Calculated properties

We ran RPBE on rescaled r2SCAN geometries on the Ru_Cu + O_i defect complex in CuAl2 (I4/mcm, #140) (θ phase, supercell of 96 sites, pair separation 3.82 Å, 1 common host neighbour, O coordinated by 4 Al) (remark: not checked against measurements) and found that its Eb (positive if bound) is 0.123 eV.
We ran optB88-vdW//rev-vdW-DF2 on the reaction Ir(CH2CHCH2)3* → Ir(CH2CHCH2)2(CH2CCH2)* + H* on Ir(211) precovered with 7.7 CO per nm² (1.82 nm² cell) (remark: the same calculation in rev-vdW-DF2 missed its lab check on clean surfaces' barriers) and found that its activation barrier relative to the adsorbed reactant is 1.03 eV and its ΔΔE_TS (covered − clean, each vs. gas phase) is 2.41 eV.